Simulation summary

Mo(C6H6)2 on amorphous SiO2 with fluorine at 4.1 per nm², coverage 0.69 per nm², intact
functional: r2SCAN+rVV10
remark: one small patch, and a learned potential made the glass; the surface is metastable, as it has a lower form
minimum non-bonding separation of adsorbate H from surface O: 2.49 Å
largest adsorption-induced change in Mo-C bond length: -0.018 Å

H2 adsorbed on amorphous Al2O3 with 7.2 OH per nm², coverage 0.90 per nm², intact
functional: r2SCAN+rVV10
remark: one small patch, and a learned potential made the glass; the surface is metastable, as it has a lower form
minimum non-bonding separation of adsorbate H from surface O: 2.39 Å
maximum adsorption-induced H–H bond length change: 0.008 Å

B2H6 on 1 ML OH-capped 4H-SiC(0001) (one OH atop each top Si), coverage 1.02 per nm², intact
functional: r2SCAN+rVV10
remark: an idealized termination
minimum non-bonding separation of adsorbate H from surface O: 2.43 Å
largest adsorption-induced change in B-H bond length: 0.006 Å